r2SCAN meta-GGA predicts that Ru47Co16Ge (space group Cm, No. 8) has a formation enthalpy of 0.12 eV atom⁻¹.
r2SCAN+rVV10 gives HfTe4 (space group P4/mcc) a formation enthalpy of -0.58 eV atom⁻¹.